Computed values

1. tetragonal intermetallic La₂Ir₃ZnAl₄ (No. 115): r2SCAN meta-GGA field gradient Vzz (La) 6.05 ×10²¹ V/m², field gradient's asymmetry (La) 0.58, quadrupole coupling size (La) 30.1 MHz, highest NQR line (La) 6.23 MHz, field gradient Vzz (Zn) 0.78 ×10²¹ V/m², field gradient's asymmetry (Zn) 0.00